Simulation summary

unsupported 6-cation-layer (001) slab cleaved from ferroelectric o-ZrO2 (Pca21), polar direction [001], 1×2 periodicity, 2 each of OH⁻/H⁺ adsorbed on the positive/negative surface, 2 Zr-site Dy and 1 V_O, all per 53 Å² cell, dopants in the film's center; PBEsol on r2SCAN+rVV10 geometries (remark: not checked against measurements; the doped film is only metastable; includes a rearrangement of a face; sensitive to the arrangement of H; its sign can depend on which middle layer the dopants took); vacuum-level step change ΔΔE_vac (doped minus undoped, positive minus negative side of the polarisation) -1.33 eV
(0001) slab in vacuum with 7 cation layers cleaved from bulk wurtzite AlN (space group P6_3mc), 2×2 supercell, 3 OH⁻ added on the face P points toward and 3 H⁺ on the opposite face, 1 substitutional Ga_Al per 33 Å² in the outermost cation layer of that opposite face; r2SCAN on r2SCAN+rVV10 geometries (remark: not checked against measurements; sensitive to the arrangement of H); vacuum-level step change ΔΔE_vac (doped minus undoped, positive minus negative side of the polarisation) -0.03 eV
unsupported 6-cation-layer (111) slab cleaved from ferroelectric o-HfO2 (Pca21), polar axis c, with 1 × (OH⁻ added on the positive face and H⁺ added on the negative face), doped with 1 La for Hf and 1 interstitial H per 45 Å² cell, dopants in the outermost cation layer at the polarization's negative face; LDA on r2SCAN+rVV10 geometries (remark: not checked against measurements; sensitive to the arrangement of H); vacuum-level step change ΔΔE_vac (doped minus undoped, positive minus negative side of the polarisation) 0.93 eV
unsupported 6-cation-layer (001) slab cleaved from ferroelectric o-Hf0.5Zr0.5O2 (Pca21), polar c axis, alternate Hf and Zr layers, 1 × 2 in-plane cell, OH⁻/H⁺ passivation (2 of each, OH⁻ on the positive face, H⁺ on the negative face), 2 In-for-Hf substitution and 1 O vacancy per 53 Å² cell, dopants in the middle of the film; r2SCAN on r2SCAN+rVV10 geometries (remark: not checked against measurements; includes a rearrangement of a face; sensitive to the arrangement of H; its sign can depend on which middle layer the dopants took); vacuum-level step change ΔΔE_vac (doped minus undoped, positive minus negative side of the polarisation) -1.26 eV
free-standing HfO2 slab (parent phase: monoclinic P21/c, orientation: (-111), cation layers: 6), with 2 H2O taken up on each face, doped with 1 Ti for Hf per 44 Å² cell, dopants in the second cation layer; PBEsol on r2SCAN+rVV10 geometries (remark: not checked against measurements; sensitive to the arrangement of H); change in vacuum-level offset upon doping (face nearer the dopants minus far face) 0.20 eV
unsupported 6-cation-layer (001) slab cleaved from ferroelectric o-Hf0.5Zr0.5O2 (Pca21), polar axis c, Hf and Zr in alternate planes, 1×2 cell, with 2 × (OH⁻ added on the positive face and H⁺ added on the negative face), doped with 1 La for Hf and 1 F for O per 53 Å² cell, dopants in the middle layers; r2SCAN on r2SCAN+rVV10 geometries (remark: not checked against measurements; includes a lasting rearrangement of the host; includes a rearrangement of a face; sensitive to the arrangement of H; its sign can depend on which middle layer the dopants took); vacuum-level step change ΔΔE_vac (doped minus undoped, positive minus negative side of the polarisation) 0.35 eV
a free-standing (111) film of 6 cation layers cut from polar orthorhombic (Pca21) ZrO2, polar axis c, 1×2 cell, with 2 × (OH⁻ added on the positive face and H⁺ added on the negative face), doped with 2 La for Zr and 1 O vacancy per 92 Å² cell, dopants in the outermost cation layer at the polarization's positive face; r2SCAN on r2SCAN+rVV10 geometries (remark: not checked against measurements; sensitive to the arrangement of H); vacuum-level step change ΔΔE_vac (doped minus undoped, positive minus negative side of the polarisation) -0.16 eV